Computed values

Formula	Space group	Case	Method	Remark	Result
α-Al2O3	R-3c	vacancy of Al, charge -2, spin 1/2, about C1 symmetry, nucleus: O with 3 Al at 1.77 to 1.84 Å, 2.7 Å from the atom with the most spin	DD-PBE0 on HSE06 geometries	-	¹⁷O isotropic hyperfine coupling constant -4.79 MHz; electron–nuclear dipolar coupling constant T for ¹⁷O (A∥ = A_iso + 2T) -3.95 MHz; oxygen-17 quadrupole coupling constant (QCC) 3.98 MHz; Voronoi atomic spin population ρ 0.020 electrons
α-quartz silicon dioxide	-	pair made of a C-on-Si substitution and an O vacancy defect (CSi–VO), charge +1, spin 1/2, about C1 symmetry, nucleus: O with 2 Si at 1.62 Å, 1.62 Å from the atom with the most spin, the lower in isotropic coupling's size of 2 such	DD-PBE0 on HSE06 geometries	this charge is never the stable one	¹⁷O isotropic hyperfine coupling constant -87.0 MHz; electron–nuclear dipolar coupling constant T for ¹⁷O (A∥ = A_iso + 2T) -7.09 MHz; oxygen-17 quadrupole coupling constant (QCC) -5.54 MHz; Voronoi atomic spin population ρ 0.051 electrons
baddeleyite-type hafnium dioxide	-	La-on-Hf substitution (LaHf), charge 0, spin 1/2, about C1 symmetry, nucleus: O with 1 O at 2.10 Å and 4 Hf at 2.19 to 2.46 Å, 2.1 Å from the atom with the most spin	hybrid DFT (HSE06)	-	¹⁷O isotropic hyperfine coupling constant -75.2 MHz; electron–nuclear dipolar coupling constant T for ¹⁷O (A∥ = A_iso + 2T) -73.5 MHz; oxygen-17 quadrupole coupling constant (QCC) -7.12 MHz; electric field gradient asymmetry parameter 0.06; Voronoi atomic spin population ρ 0.451 electrons; l = 0 projected spin population in the atom's PAW sphere 0.012 electrons